{"formula": "As6 B1 Ga5", "sg": "Pmm2, #25", "xc": "DFT-PBEsol", "volume [Å³/atom]": 21.0}
{"formula": "Al1 Bi1 K1 O6 Ta1", "sg": "P4mm, #99", "xc": "DFT-PBE", "remark": "doubtful", "hole effective mass (harmonic mean over directions) [m₀]": 1.488}
{"formula": "Ge1 O4 Ti1", "sg": "P-4m2, #115", "xc": "DFT-PBE", "remark": "doubtful", "hole effective mass (harmonic mean over directions) [m₀]": 1.748}
{"formula": "Cu1 S1 Se1 V1", "sg": "Pmm2, #25", "case": "-0.5% biaxial strain parallel to (001)", "xc": "DFT-PBEsol", "largest Se–ligand distance in the first coordination shell [Å]": 2.413, "strain perpendicular to the (001) plane [%]": 0.752}
{"formula": "Nb3 O8 W1", "sg": "P2/m, #10", "case": "+2% biaxial strain parallel to (001)", "xc": "DFT-r2SCAN", "largest Nb–ligand distance in the first coordination shell [Å]": 2.098, "strain perpendicular to the (001) plane [%]": -2.500}
{"formula": "Ir2 Rh1 Ta1", "sg": "P4/mmm, #123", "case": "at the lattice parameters of TaRhCo2", "xc": "DFT-PBEsol", "mean NN distance [Å]": 2.598, "avg. NN distance at the Ir site (12 neighbors) [Å]": 2.605}
{"formula": "Ag1 Al1 Cu1", "sg": "P3m1, #156", "xc": "WC", "electronic density of states near the Fermi level (within about 0.2 eV) [states/eV per atom]": 0.296, "average Fermi velocity [10⁵ m/s]": 9.283}
{"formula": "B1 Nb4 Ni2", "sg": "Fd-3m, #227", "xc": "DFT-PBE", "highest spin moment of any atom [μB]": 0.000}
{"formula": "Co1 Ni1 Si6 Ti1", "sg": "P3m1, #156", "case": "ε_[1-100] = +1%, uniaxial", "xc": "DFT-PBE", "remark": "doubtful: the average over energy may be far from the value at the Fermi level itself, and can even change the other way", "electronic density of states near the Fermi level (within about 0.2 eV) [states/eV per atom]": 0.255}
{"formula": "Nb2 O10 Ta1 V1", "sg": "Pm, #6", "case": "ε_[010] = +2.4%, uniaxial", "xc": "PET-OMat-S+D3(BJ) (machine-learned potential)", "E_strained − E_unstrained [meV/atom]": 4.959, "σ (uniaxial, tension positive) [GPa]": 4.808}
{"formula": "Al2 As3 Ga4 N3", "sg": "P3m1, #156", "case": "-3% biaxial strain parallel to (0001)", "xc": "DFT (LDA)", "electronic density of states near the Fermi level (within about 0.4 eV) [states/eV per atom]": 0.140, "E_strained − E_unstrained [meV/atom]": 17.39, "mean biaxial stress (tension positive) [GPa]": -5.700}
{"formula": "Fe1 Mn1", "sg": "Pm-3m, #221", "case": "ε_[111] = -1.5%, uniaxial", "xc": "WC", "magnetic moment [μB/atom]": 1.49}
{"formula": "Cu1 Rb5 Se3", "sg": "P-62m, #189", "case": "+3% biaxial strain parallel to (11-20)", "xc": "DFT-PBE", "remark": "without LO-TO splitting", "highest optical phonon frequency at Γ [cm-1]": 171}
{"formula": "Mg3 O8 Zn5", "sg": "Amm2, #38", "xc": "vdW-DF2", "formation enthalpy [eV/atom]": -2.23}
{"formula": "tin(IV) oxide (SnO2)", "sg": "I4_1/amd, #141", "case": "at the lattice parameters of TiO2", "measured": "unstrained SnO2 (P42/mnm): electron mass 0.3 m_e (density-of-states)", "xc": "DFT-PBEsol", "effective mass of electrons [m₀]": 0.30}
{"formula": "carborundum (SiC)", "sg": "R3m, #160", "measured": "SiC (phase not stated): formation enthalpy -15 kcal/mol (298 K)", "xc": "rev-vdW-DF2", "formation enthalpy [eV/atom]": 0.48}